DFT results

## theta-Al2O3, defect pair of N incorporated on the O sublattice and an Al vacancy defect (N_O–Vac_Al), charge +3, spin 1/2, on the Al site with 4 O at a mean 1.77 Å and the O site with 3 Al at a mean 1.83 Å, about Cs symmetry, nucleus: Al with 4 O at 1.74 to 1.89 Å, 2.86 Å from the atom with the most spin, mean of 2 alike
DFT-HSE06 results
remark: the isotropic part lacks core polarization
isotropic hyperfine parameter a for ²⁷Al: -2.14 MHz
²⁷Al anisotropic hyperfine constant b (A∥ = a + 2b): 0.85 MHz

## AlN, defect pair of C incorporated on the N sublattice and Ga incorporated on the Al sublattice (C_N–Ga_Al), charge 0, spin 1/2, about C1 symmetry, nucleus: Al with 3 N at 1.87 to 1.89 Å and 1 C at 2.04 Å, 2.04 Å from the atom with the most spin
DD-PBE0 on HSE06 geometries results
remark: the isotropic part lacks core polarization
isotropic hyperfine parameter a for ²⁷Al: 55.4 MHz
²⁷Al anisotropic hyperfine constant b (A∥ = a + 2b): 18.9 MHz